First-principles data

Task: estimate the HSE06 ΔSCF on r²SCAN+rVV10 geometries result for a surface Zr atom (bonded to 6 O, and to C of the adsorbate; 1.4 Å below the adsorbate-free surface's top heavy atom) beside intact adsorbed Ru(EtCp)2 on clean (-111) face of ZrO2 in the monoclinic phase (0.75 nm⁻² coverage) (remark: its lab check passed, but had no case like this; its calibration, in a metal, may not carry over; less sure for a transition metal in a compound).
Answer: Zr 3d5/2 BE (vs. E_vac of the adsorbate-free surface, one-point calibration to experiment) 186.82 eV